First-principles data

[transition-state theory on r²SCAN+rVV10] amorphous Al2O3 film surface with an areal OH density of 7.2/nm², reaction O-H* + WF6 → O-WF5* + HF at a full inhibitor layer of bis(dimethylamino)dimethylsilane (bound by SiMe2(NMe2)2 + H* → SiC4H12N* + C2H7N; 1.8 per nm²), 1.11 nm² surface unit cell, gas-phase pressure of 10 Pa (remark: not checked against measurements; from a constrained structure, not a true saddle; one patch of a glass that a learned potential made; the slab has a lower form; the top may be a constrained point on the way into the layer; with estimated vibrations): log10 of the net rate per site in s⁻¹, ignoring competing reactions (250 °C) = -1.4, log10 of the net rate per site in s⁻¹, ignoring competing reactions (400 °C) = -1.0, log10 of the net rate per site in s⁻¹, ignoring competing reactions (550 °C) = -0.7
[transition-state theory on optB88-vdW//r²SCAN+rVV10] bare copper(111), reaction HfI4 → HfI3* + I* at a full inhibitor layer of acetic acid (bound by AcOH → C2H3O2* + ½ H2; 6.7 per nm²), less one molecule per cell,, 1.48 nm² surface unit cell, gas-phase pressure of 10 Pa (remark: not checked against measurements; from a constrained structure, not a true saddle; the inhibitors move aside, over an unknown barrier; the top may be a constrained point on the way into the layer; with estimated vibrations): log10 of the net rate per site in s⁻¹, ignoring competing reactions (150 °C) = -1.5, log10 of the net rate per site in s⁻¹, ignoring competing reactions (250 °C) = -1.2, log10 of the net rate per site in s⁻¹, ignoring competing reactions (350 °C) = -1.0
[transition-state theory on r²SCAN+rVV10] amorphous Si3N4 with surface densities of 4.3 NH2 and 4.3 NH per nm², reaction N-H* + Ru(EtCp)(NC4H4) → N-Ru(EtCp)* + pyrrole (Ru(EtCp)(NC4H4) = (ethylcyclopentadienyl)(pyrrolyl)ruthenium) at a full inhibitor layer of acetylacetone (enol) (bound by Hacac + NH2* → C5H7O2* + NH3; 3.4 per nm²), less one molecule per cell,, 1.16 nm² surface unit cell, gas-phase pressure of 10 Pa (remark: not checked against measurements; its edge-sharing tetrahedra may be unusually reactive; one patch of a glass that a learned potential made; the slab has a lower form; with estimated vibrations): log10 of the net rate per site in s⁻¹, ignoring competing reactions (150 °C) = -21.7, log10 of the net rate per site in s⁻¹, ignoring competing reactions (250 °C) = -17.9, log10 of the net rate per site in s⁻¹, ignoring competing reactions (350 °C) = -15.3
[transition-state theory on ωB97M-V//r²SCAN+rVV10] methylated a-SiO2 slab modeling SiOCH, bearing 2.8 Si-CH3 groups and 1.4 OH groups per nm², reaction O-H* + Mo(NtBu)2(NMe2)2 → O-Mo(NtBu)2(NMe2)* + HNMe2 (Mo(NtBu)2(NMe2)2 = bis(tert-butylimido)bis(dimethylamido)molybdenum), 1.45 nm² surface unit cell, gas-phase pressure of 10 Pa (remark: r2SCAN+rVV10 missed its lab check on sticking probabilities; one patch of a glass that a learned potential made; the slab may have a lower form): log10 of the net rate per site in s⁻¹, ignoring competing reactions (150 °C) = 4.1, log10 of the net rate per site in s⁻¹, ignoring competing reactions (250 °C) = 3.8, log10 of the net rate per site in s⁻¹, ignoring competing reactions (350 °C) = 2.8, log10 of the net rate per site in s⁻¹, ignoring competing reactions (450 °C) = 2.0